First-principles data

compound, symmetry, functional, result
La3Pd4Ge2Si2, Immm, DFT (r2SCAN), nearest neighbours (Si–Si) 2.41 Å; nearest neighbours (Pd–Si) 2.45 Å; nearest neighbours (Pd–Ge) 2.52 Å; nearest neighbours (La–Pd) 3.18 Å; nearest neighbours (La–Si) 3.26 Å
AuCaSr2N, P4/mmm, r2SCAN+rVV10, nearest neighbours (Ca–N) 2.38 Å; nearest neighbours (Sr–N) 2.58 Å; nearest neighbours (Sr–Au) 3.51 Å
W4V9, R-3m, DFT (r2SCAN), nearest neighbours (V–V) 2.29 Å; nearest neighbours (V–W) 2.76 Å
ZnNi6P, R-3m, DFT (r2SCAN), nearest neighbours (Ni–P) 2.14 Å; nearest neighbours (Ni–Ni) 2.30 Å; nearest neighbours (Ni–Zn) 2.51 Å
Be3P2O8, C2/c, DFT (r2SCAN), nearest neighbours (P–O) 1.51 Å; nearest neighbours (Be–O) 1.56 Å
Al4Ni2LuCa, Amm2, DFT (r2SCAN), nearest neighbours (Ni–Al) 2.43 Å; nearest neighbours (Ca–Ni) 2.75 Å; nearest neighbours (Lu–Ni) 2.76 Å
Ir3MnLa2Sb4, P-4m2, DFT (r2SCAN), nearest neighbours (Ir–Sb) 2.61 Å; nearest neighbours (Mn–Sb) 2.71 Å; nearest neighbours (La–Sb) 3.46 Å
chalcomenite (CuSeO3·2H2O), -, r2SCAN+U, nearest neighbours (H–O) 0.97 Å; nearest neighbours (Se–O) 1.71 Å; nearest neighbours (Cu–O) 1.96 Å
BiCsGeI6, P312, r2SCAN+rVV10, nearest neighbours (Ge–I) 3.00 Å; nearest neighbours (Bi–I) 3.08 Å; nearest neighbours (Cs–I) 3.76 Å
Ac3Ga6O14, P321, DFT (r2SCAN), nearest neighbours (Ga–O) 1.80 Å; nearest neighbours (Ac–O) 2.49 Å
Fe10Mo2Y, Immm, DFT (r2SCAN), nearest neighbours (Mo–Mo) 2.35 Å; nearest neighbours (Fe–Fe) 2.42 Å; nearest neighbours (Y–Fe) 2.98 Å
TiBaSe3, C222_1, r2SCAN+rVV10, nearest neighbours (Ti–Se) 2.41 Å; nearest neighbours (Ba–Se) 3.49 Å
SnAtBr, Pnma, r2SCAN+rVV10, nearest neighbours (Sn–Br) 2.76 Å; nearest neighbours (Sn–At) 3.15 Å
Pt2MgSc, Cmmm, DFT (r2SCAN), nearest neighbours (Mg–Pt) 2.79 Å; nearest neighbours (Sc–Pt) 2.79 Å
CuNi3ScB, P6/mmm, DFT (r2SCAN), nearest neighbours (Ni–B) 1.98 Å; nearest neighbours (Ni–Cu) 2.45 Å; nearest neighbours (Sc–Ni) 2.81 Å; nearest neighbours (Sc–Cu) 2.82 Å
La2GeO2S3, Pnma, DFT (r2SCAN), nearest neighbours (Ge–S) 2.17 Å; nearest neighbours (La–O) 2.40 Å